Ba<sub>3</sub>Sc<sub>4</sub>O<sub>9</sub> (R-3, #148) / PBEsol / energy of formation -3.4 eV per atom
Ti<sub>6</sub>GaN (R-3, #148) / MACE-MPA-0 (machine-learned potential) / energy of formation -0.6 eV per atom
Au6Si2O7 (P2/c) / optB88-vdW (remark: doubtful: it includes the strain energy of another functional's geometry) / energy of formation -0.9 eV per atom
Pb<sub>4</sub>HfZr<sub>3</sub>S<sub>12</sub> (Pm, #6) / LDA (remark: doubtful: it includes the strain energy of another functional's geometry) / energy of formation -1.3 eV per atom
PbAg<sub>2</sub>C<sub>2</sub>O<sub>6</sub> (P-3, #147) / r2SCAN (remark: doubtful: it includes the strain energy of another functional's geometry) / energy of formation -1.1 eV per atom
CaGeTe<sub>2</sub> (Fd-3m, #227) / PBEsol / energy of formation -0.8 eV per atom
ordered In<sub>2</sub>Se<sub>0.5</sub>S<sub>0.5</sub> (P-3m1, #164) / LDA (remark: doubtful: it includes the strain energy of another functional's geometry) / energy of formation -0.4 eV per atom
Co<sub>2</sub>Cu<sub>2</sub>Ni (P-1, #2), P-1-type order, 61% pairs of dissimilar atoms / HSE06 (remark: doubtful: it includes the strain energy of another functional's geometry) / energy of formation 0.0 eV per atom
BaIrGeO<sub>6</sub> (P312, #149) / SevenNet-l3i5 (machine-learned potential) / energy of formation -1.6 eV per atom
ScTiSnN (P-3m1, #164) / RPA@r2SCAN / energy of formation -1.2 eV per atom
CuAlSnSe<sub>4</sub> (Imma, #74) / MACE-MPA-0 (machine-learned potential) / energy of formation -0.5 eV per atom
Mn<sub>16</sub>PbGe (C2/m, #12) / LDA (remark: doubtful: it includes the strain energy of another functional's geometry) / energy of formation 0.1 eV per atom
PbCdSn<sub>2</sub>S<sub>4</sub> (I4/mmm, #139) / PBEsol / energy of formation -0.5 eV per atom
indium tantalate (InTaO<sub>4</sub>) (Cmc2<sub>1</sub>, #36) / PBEsol / energy of formation -2.3 eV per atom
Ca<sub>2</sub>ScIn<sub>3</sub>O<sub>8</sub> (Cm, #8) / MS1 (remark: doubtful: it includes the strain energy of another functional's geometry) / energy of formation -2.4 eV per atom
tetragonal Mn2RuInN (P4/mmm, tetragonal) / LDA / energy of formation -0.2 eV per atom